| compound | space group | case | theory | result |
|---|---|---|---|---|
| NaC2O2 | P2_1/c, no. 14 | - | DFT-r2SCAN | vibrational Helmholtz energy A_vib at 50 K 109 meV/atom; vibrational Helmholtz energy A_vib at 100 K 107 meV/atom; vibrational Helmholtz energy A_vib at 200 K 98 meV/atom; vibrational Helmholtz energy A_vib at 298 K 83 meV/atom; vibrational Helmholtz energy A_vib at 600 K 6 meV/atom; vibrational Helmholtz energy A_vib at 1000 K -143 meV/atom |
| indium monotelluride (InTe) | P-6m2, no. 187 | - | r2SCAN+rVV10 | In root mean square displacement (1D RMSD) at 298 K 0.149 Å; Te root mean square displacement (1D RMSD) at 298 K 0.143 Å |
| CdBeTe2 | Cm | - | r2SCAN and r2SCAN+rVV10 | ε∞ 7.35; ionic part of the relative permittivity 2.52; refractive index 2.71; birefringence magnitude 0.084; below-bandgap Fresnel reflectance 0.213; electronic polarisability 18.1 Å³ per formula unit |
| AgGa5Se8 | C2 | at 300 K | DFT-r2SCAN | lattice contribution to the thermal conductivity 2.7 W/(m·K); isotopically pure κph 2.7 W/(m·K); lattice thermal conductivity of a polycrystal with 100 nm grains 1.5 W/(m·K); lattice thermal diffusivity 1.7 mm²/s; isochoric heat capacity Cv 1.57 MJ/(m³ K); heat-capacity-weighted anharmonic linewidth (% of frequency) 1.3 |